{"compound": "cubic Sc2O3", "system": "diffusion of scandium-site tin via scandium vacancies, path: the lowest for long-range travel, charge -2", "method": "PBEsol", "remark": "a rival form or path lies close; not checked against measurements", "migration volume ΔV_m = ∂E_m/∂P [Å^3]": 1.7, "strain derivative of the migration barrier for biaxial strain in the (001) plane (tensile positive), minimum over orientations [meV/%]": -190, "strain derivative of the migration barrier for biaxial strain in the (001) plane (tensile positive), maximum over orientations [meV/%]": 101, "minimum strain derivative of the migration barrier over orientations, uniaxial stress along [110] (tensile strain positive) [meV/%]": -155, "highest change in migration barrier per unit tensile strain over all orientations, uniaxial stress along [110] [meV/%]": 63}
{"compound": "Ta", "space_group": "Im-3m", "system": "Nb migration by the vacancy mechanism, path: the lowest for long-range travel, on Ta's site, paired with a vacancy of Ta", "method": "r2SCAN", "remark": "a rival form or path lies close; the same calculation in PBEsol missed its lab check", "migration volume ΔV_m = ∂E_m/∂P [Å^3]": 0.5, "strain derivative of the migration barrier for biaxial strain in the (110) plane (tensile positive), minimum over orientations [meV/%]": -47, "strain derivative of the migration barrier for biaxial strain in the (110) plane (tensile positive), maximum over orientations [meV/%]": 34, "minimum strain derivative of the migration barrier over orientations, uniaxial stress along [100] (tensile strain positive) [meV/%]": -2, "highest change in migration barrier per unit tensile strain over all orientations, uniaxial stress along [100] [meV/%]": 0}
{"compound": "zircon-type ZrSiO4", "system": "ruthenium interstitial migration, path: the lowest for long-range travel, charge +1", "method": "r2SCAN", "remark": "a change of spin could lower the barrier; a rival form or path lies close; not checked against measurements", "migration volume ΔV_m = ∂E_m/∂P [Å^3]": 2.4}
{"compound": "3C-SiC", "space_group": "F-43m", "system": "Te migration by the vacancy mechanism, path: the lowest for long-range travel, on Si's site, paired with a vacancy of Si, charge +1", "method": "DD-r2SCAN", "remark": "a rival form or path lies close; not checked against measurements", "migration volume ΔV_m = ∂E_m/∂P [Å^3]": 13.2, "strain derivative of the migration barrier for biaxial strain in the (001) plane (tensile positive), minimum over orientations [meV/%]": -376, "strain derivative of the migration barrier for biaxial strain in the (001) plane (tensile positive), maximum over orientations [meV/%]": -123, "minimum strain derivative of the migration barrier over orientations, uniaxial stress along [110] (tensile strain positive) [meV/%]": -200, "highest change in migration barrier per unit tensile strain over all orientations, uniaxial stress along [110] [meV/%]": -2}
{"compound": "cubic Pt", "space_group": "Fm-3m", "system": "diffusion of platinum-site aluminum via platinum vacancies, path: the lowest for long-range travel", "method": "RPBE", "remark": "the same calculation in PBEsol missed its lab check", "migration volume ΔV_m = ∂E_m/∂P [Å^3]": 2.5, "strain derivative of the migration barrier for biaxial strain in the (111) plane (tensile positive), minimum over orientations [meV/%]": -48, "strain derivative of the migration barrier for biaxial strain in the (111) plane (tensile positive), maximum over orientations [meV/%]": -17, "minimum strain derivative of the migration barrier over orientations, uniaxial stress along [100] (tensile strain positive) [meV/%]": -63, "highest change in migration barrier per unit tensile strain over all orientations, uniaxial stress along [100] [meV/%]": 22}
{"compound": "fcc Ni", "system": "helium interstitial migration, path: the lowest for long-range travel", "method": "PBEsol", "remark": "the same calculation in RPBE missed its lab check", "migration volume ΔV_m = ∂E_m/∂P [Å^3]": -0.2, "strain derivative of the migration barrier for biaxial strain in the (111) plane (tensile positive), minimum over orientations [meV/%]": -7, "strain derivative of the migration barrier for biaxial strain in the (111) plane (tensile positive), maximum over orientations [meV/%]": 13, "minimum strain derivative of the migration barrier over orientations, uniaxial stress along [100] (tensile strain positive) [meV/%]": -1, "highest change in migration barrier per unit tensile strain over all orientations, uniaxial stress along [100] [meV/%]": 4}